DFT results

1. underdense amorphous InGaZnO4 of density 4.75 g/cm³, O atom (neighbours Zn at 1.99 Å (which has 3 O), Zn at 2.05 Å (3 O), In at 2.16 Å (5 O), In at 2.17 Å (5 O); 2.8 Å from the defect) at an O vacancy (charge 0; the missing O was bonded to 1 In and 3 Zn; nearest metals Zn at 1.6 Å, In at 1.6 Å, Zn at 2.3 Å, Zn at 3.0 Å and Zn at 3.1 Å): HSE06 on r²SCAN geometries (remark: such values missed their lab check; a learned potential made the glass; includes a lasting rearrangement of the glass) nuclear quadrupole coupling constant C_Q of ¹⁷O -3.08 MHz, asymmetry parameter η of the electric field gradient tensor 0.86
2. amorphous InGaZnO_x (In/Ga/Zn molar ratio 2/3/1), O atom (bonded to 3 In; 3.03 Å from the defect) at an O vacancy holding two H (charge 0; as two H on metals; the missing O was bonded to 2 In, 1 Ga and 1 Zn; nearest metals In at 1.8 Å, Ga at 2.1 Å, Zn at 2.4 Å, In at 2.4 Å and In at 3.4 Å): r2SCAN (remark: such values missed their lab check; a learned potential made the glass) nuclear quadrupole coupling constant C_Q of ¹⁷O 5.57 MHz, asymmetry parameter η of the electric field gradient tensor 0.33
3. amorphous InGaZnO_x (In/Ga/Zn molar ratio 1/1/2), O atom (bonded to 1 Ga and 3 Zn at 1.86 to 2.19 Å), pristine, quenched model 4: r2SCAN (remark: such values missed their lab check; a learned potential made the glass; the sign means little, as η is near 1) nuclear quadrupole coupling constant C_Q of ¹⁷O -2.97 MHz, asymmetry parameter η of the electric field gradient tensor 0.98
4. amorphous In2O3, O atom (bonded to 4 In at 2.11 to 2.19 Å), defect-free, quenched sample 4: LAK on r²SCAN geometries (remark: such values missed their lab check; a learned potential made the glass) nuclear quadrupole coupling constant C_Q of ¹⁷O -1.16 MHz
5. amorphous ternary oxide containing indium and zinc in a mole ratio of 1 to 1, O atom (bonded to 4 In; 3.85 Å from the defect) at interstitial H (charge -1; as H on metal; nearest metals In at 1.7 Å, In at 1.9 Å, In at 2.7 Å, In at 2.8 Å and In at 3.4 Å): LAK on r²SCAN geometries (remark: such values missed their lab check; a learned potential made the glass; usually not the lowest form at this charge) nuclear quadrupole coupling constant C_Q of ¹⁷O -1.33 MHz
6. amorphous InGaZnO_x (In/Ga/Zn molar ratio 2/1/3), O atom (bonded to 4 In; 3.80 Å from the defect) at an O vacancy (charge +2; the missing O was bonded to 2 In and 1 Zn; nearest metals Zn at 2.1 Å, In at 2.2 Å, In at 2.3 Å, In at 3.3 Å and Zn at 3.5 Å): r2SCAN (remark: such values missed their lab check; a learned potential made the glass) nuclear quadrupole coupling constant C_Q of ¹⁷O -1.63 MHz, asymmetry parameter η of the electric field gradient tensor 0.76
7. amorphous In-Ga-Zn oxide (In:Ga:Zn = 2:2:1), O atom (bonded to 2 In and 1 Ga; 3.89 Å from the defect) at interstitial H (charge +1; as a hydroxyl; nearest metals Ga at 2.3 Å, Ga at 2.4 Å, Ga at 2.6 Å, Zn at 2.7 Å and In at 2.7 Å): LAK on r²SCAN geometries (remark: such values missed their lab check; a learned potential made the glass) nuclear quadrupole coupling constant C_Q of ¹⁷O 4.46 MHz
8. amorphous ternary oxide containing indium and gallium in a mole ratio of 2 to 1, O atom (neighbours Ga at 1.88 Å (which has 4 O), Ga at 1.90 Å (4 O), In at 2.13 Å (5 O); 2.63 Å from the defect) at interstitial H (charge -1; as H on metal; nearest metals In at 1.9 Å, Ga at 2.4 Å, In at 2.6 Å, Ga at 2.9 Å and In at 3.0 Å): LAK on r²SCAN geometries (remark: such values missed their lab check; a learned potential made the glass; usually not the lowest form at this charge) nuclear quadrupole coupling constant C_Q of ¹⁷O -4.08 MHz, asymmetry parameter η of the electric field gradient tensor 0.43
9. amorphous InGaZnO_x (In/Ga/Zn molar ratio 2/1/2), O atom (neighbours In at 2.08 Å (which has 4 O), In at 2.10 Å (6 O), In at 2.12 Å (6 O); 3.67 Å from the defect) at interstitial H (charge -1; as H on metal; nearest metals In at 1.8 Å, Zn at 1.8 Å, In at 3.0 Å, Zn at 3.1 Å and Zn at 3.2 Å): r2SCAN (remark: such values missed their lab check; a learned potential made the glass; usually not the lowest form at this charge) nuclear quadrupole coupling constant C_Q of ¹⁷O 4.65 MHz, asymmetry parameter η of the electric field gradient tensor 0.46
10. amorphous In-Ga-Zn oxide (In:Ga:Zn = 2:1:1), O atom (bonded to 3 In and 1 Ga; 2.97 Å from the defect) at interstitial H (charge -1; as H on metal; nearest metals Ga at 1.9 Å, In at 2.0 Å, Zn at 2.5 Å, In at 3.0 Å and In at 3.1 Å): r2SCAN (remark: such values missed their lab check; a learned potential made the glass; usually not the lowest form at this charge) nuclear quadrupole coupling constant C_Q of ¹⁷O 3.43 MHz, asymmetry parameter η of the electric field gradient tensor 0.55
11. amorphous In-Ga-Zn oxide (In:Ga:Zn = 3:1:2), O atom (bonded to 2 In and 2 Zn; 3.90 Å from the defect) at an O vacancy (charge +2; the missing O was bonded to 1 In and 3 Zn; nearest metals Zn at 2.2 Å, In at 2.3 Å, Zn at 2.5 Å, Zn at 2.5 Å and Zn at 3.4 Å): HSE06 on r²SCAN geometries (remark: such values missed their lab check; a learned potential made the glass) nuclear quadrupole coupling constant C_Q of ¹⁷O 3.10 MHz
12. amorphous InGaZnO_x (In/Ga/Zn molar ratio 1/3/6), O atom (bonded to 4 Zn at 1.94 to 2.05 Å), pristine, quenched model 3: r2SCAN (remark: such values missed their lab check; a learned potential made the glass) nuclear quadrupole coupling constant C_Q of ¹⁷O -2.80 MHz, asymmetry parameter η of the electric field gradient tensor 0.17